crystal	system	theory	remark	stable charge state q for E<sub>F</sub> at valence-band maximum of β-Ga<sub>2</sub>O<sub>3</sub> [e]	stable charge state at E<sub>F</sub> = CBM of β-Ga<sub>2</sub>O<sub>3</sub> [e]
W on Ga's site near the interface of amorphous Al2O3 on β-Ga2O3(-201)	2.3 Å on the β-Ga<sub>2</sub>O<sub>3</sub> side of interface 1	HISS	one site in one model; shallow levels aren't counted	3	0.00